DFT results

formula	space group	system	theory	remark	result
AgHSe	Aem2	-	HSE06+D3(BJ)	doubtful: it relaxed to a cell whose proportions differ from the given one's by over 8%	frequency of the lowest Γ-point optical mode (negative values denote imaginary frequencies) 42.40 cm^-1
Mg6Ga2N	Fm-3m	-	PET-OMat-S (machine-learned potential)	-	volume per atom 18.0 Å3/atom
InGa5As6	P31m	uniaxial [11-20] strain of -1.5%	GFN1-xTB (tight binding)	-	total energy per atom referenced to zero strain 1.340 meV per atom; applied uniaxial stress (σ > 0 for tension) -1.192 GPa
AlB4N5	I-4m2	-	PBEsol+D3(BJ)	doubtful: it includes the strain energy of another functional's geometry	heat of formation -1.27 eV/atom
ordered Cd0.5Zn0.5Te	Pmc2_1	[100], [001] shear strain component = +1.5%	r2SCAN meta-GGA	-	total energy per atom referenced to zero strain 0.337 meV per atom; σ_shear 0.227 GPa
Zn3BiClI2	Pm	-	r2SCAN+D4+SOC	-	direction-averaged hole mass m_h (harmonic mean) 0.160 m0
Cu2CdGeSSe3	Cm	-	HSE06 hybrid DFT	-	electron effective mass m* 0.12 m0
KBiTe2	R3m	at 3 GPa	r2SCAN meta-GGA	without LO-TO splitting	ω_max(Γ) 149 cm^-1
Pb3GeSi10	R3m	fixed Sn3GeSi10 cell	DFT-LDA	-	D(E) averaged from about 0.4 eV below to about 0.4 eV above E_F 0.127 states/eV per atom
ordered Cs0.5Na0.5MgAs	P4mm	-	r2SCAN meta-GGA	doubtful	ε_s 11.9
Ru3CuAl4	Pmmm	-	MACE-MPA-0 (machine-learned potential)	-	heat of formation -0.63 eV/atom
ZrTaAl4	F-43m	-	r2SCAN meta-GGA	-	D(E) averaged from about 0.2 eV below to about 0.2 eV above E_F 0.415 states/eV per atom